DFT results

Formula; Space group; System; Method; Result; experiment
CsRbIn2F6; R3; -; r2SCAN meta-GGA; "ρ 4.64 g cm⁻³; decomposition energy ΔEd (compound minus competing phases) 44 meV/atom; crystal binding energy relative to isolated atoms 3.86 eV per atom"; -
CaPt; Pm-3m; -; DFT (PBE); "ρ 9.16 g cm⁻³; crystal binding energy relative to isolated atoms 4.57 eV per atom; DOS at EF 0.29 per eV per atom"; -
cesium vanadium sulfide (CsVS2); Immm; -; r2SCAN+rVV10; "ρ 3.47 g cm⁻³; crystal binding energy relative to isolated atoms 4.32 eV per atom"; -
nickel iron oxide (NiFe2O4); C2/m; -; r2SCAN+U; ρ 5.35 g cm⁻³; NiFe2O4 (Fd-3m): density 5.38 g/cm³ (theoretical (fully dense) density)
LaVON2; Pma2; -; r2SCAN+D4; "ρ 6.36 g cm⁻³; decomposition energy ΔEd (compound minus competing phases) 29 meV/atom"; -
ε-FeO(OH); Pmn21; -; DFT (PBE); "ρ 4.37 g cm⁻³; decomposition energy ΔEd (compound minus competing phases) 45 meV/atom; crystal binding energy relative to isolated atoms 4.51 eV per atom"; FeO(OH) (goethite, Pnma): density 4.37 g/cm³ (mineral specific gravity)
BaHgGeS4; Ama2; -; r2SCAN+rVV10; "ρ 4.83 g cm⁻³; decomposition energy ΔEd (compound minus competing phases) -11 meV/atom; crystal binding energy relative to isolated atoms 3.81 eV per atom"; -
W3Te2Br2; R3; -; r2SCAN+D4; "ρ 9.05 g cm⁻³; decomposition energy ΔEd (compound minus competing phases) 172 meV/atom"; -
CaCo2P2; I4/mmm; no spin; r2SCAN meta-GGA; "ρ 5.31 g cm⁻³; crystal binding energy relative to isolated atoms 4.47 eV per atom; DOS at EF 0.943 per eV per atom"; -
calcium copper germanide (CaCuGe); P63/mmc; no spin; r2SCAN meta-GGA; "ρ 4.73 g cm⁻³; crystal binding energy relative to isolated atoms 3.77 eV per atom; DOS at EF 1.02 per eV per atom"; -
Rb2SnO2; P212121; -; r2SCAN meta-GGA; "ρ 4.33 g cm⁻³; decomposition energy ΔEd (compound minus competing phases) 78 meV/atom; crystal binding energy relative to isolated atoms 3.53 eV per atom"; -
sodium lithium selenide (NaLiSe); Pnma; -; r2SCAN meta-GGA; "ρ 3.09 g cm⁻³; decomposition energy ΔEd (compound minus competing phases) -11 meV/atom; crystal binding energy relative to isolated atoms 3.09 eV per atom"; -
U5O13; P2/m; -; r2SCAN+rVV10; "ρ 6.72 g cm⁻³; decomposition energy ΔEd (compound minus competing phases) 111 meV/atom; crystal binding energy relative to isolated atoms 7.09 eV per atom"; U5O13 (orthorhombic): density 8.38 g/cm³
holmium iron germanide (HoFe4Ge2); Pnnm; -; DFT (PBE); "ρ 8.76 g cm⁻³; decomposition energy ΔEd (compound minus competing phases) 1 meV/atom; DOS at EF 0.77 per eV per atom"; -
magnesium tungsten nitride (Mg3WN4); P-43m; -; r2SCAN meta-GGA; "ρ 3.32 g cm⁻³; decomposition energy ΔEd (compound minus competing phases) 564 meV/atom; crystal binding energy relative to isolated atoms 4.54 eV per atom"; -
aluminum phosphide (AlP); P6cc; no spin; r2SCAN meta-GGA; "ρ 1.90 g cm⁻³; crystal binding energy relative to isolated atoms 4.08 eV per atom"; "AlP (cubic, F-43m): density 2.4 g/cm³ (300 K); AlP (zincblende, F-43m): cohesive energy 198 kcal/mol"
SiH2F2; P41212; -; r2SCAN+D4; "ρ 1.65 g cm⁻³; decomposition energy ΔEd (compound minus competing phases) 20 meV/atom"; -
lithium silver iodide (LiAg2I3); Cmme; -; r2SCAN+rVV10; "ρ 5.36 g cm⁻³; decomposition energy ΔEd (compound minus competing phases) 20 meV/atom; crystal binding energy relative to isolated atoms 2.67 eV per atom"; -
In4GaP5; C2; -; r2SCAN meta-GGA; "ρ 4.62 g cm⁻³; decomposition energy ΔEd (compound minus competing phases) 12 meV/atom; crystal binding energy relative to isolated atoms 3.33 eV per atom"; -
uranium iron phosphide (U2FeP2); P63/mmc; -; DFT (PBE); "ρ 10.88 g cm⁻³; decomposition energy ΔEd (compound minus competing phases) -31 meV/atom; crystal binding energy relative to isolated atoms 5.74 eV per atom; DOS at EF 1.73 per eV per atom"; -
intermetallic Ti4Ta2Ni7; R-3m; -; r2SCAN meta-GGA; "ρ 9.35 g cm⁻³; decomposition energy ΔEd (compound minus competing phases) 43 meV/atom; crystal binding energy relative to isolated atoms 5.51 eV per atom; DOS at EF 0.97 per eV per atom"; -
rubidium sodium aluminum hydride (RbNaAl2H4); P21/m; -; r2SCAN meta-GGA; "ρ 1.85 g cm⁻³; decomposition energy ΔEd (compound minus competing phases) 83 meV/atom; crystal binding energy relative to isolated atoms 2.47 eV per atom"; -
Ta5C2PCl; P-3m1; -; r2SCAN+rVV10; "ρ 12.49 g cm⁻³; decomposition energy ΔEd (compound minus competing phases) 77 meV/atom; crystal binding energy relative to isolated atoms 7.74 eV per atom; DOS at EF 0.27 per eV per atom"; -
cobalt scandium telluride (CoScTe); F-43m; -; DFT (PBE); "ρ 6.92 g cm⁻³; decomposition energy ΔEd (compound minus competing phases) 24 meV/atom; crystal binding energy relative to isolated atoms 4.63 eV per atom"; -